Calculated properties

Q: What does r²SCAN ΔSCF on r²SCAN+rVV10 geometries give for a C atom (in C11H20O2; bonded to 2 C and O) of reacted 2,2,6,6-tetramethyl-3,5-heptanedione (enol) (turned into C12H23O2 (with CH3 from the slab, on Si)) on a-SiO2 (4.1 Si-CH3/nm²) (coverage 0.34 per nm²) (remark: its lab check passed, but had no case like this; one small patch, and a learned potential made the glass; other products may be lower)?
A: The C 1s core-level binding energy (CLBE, from the surface's pre-adsorption vacuum level, aligned to one measured peak) is 290.56 eV.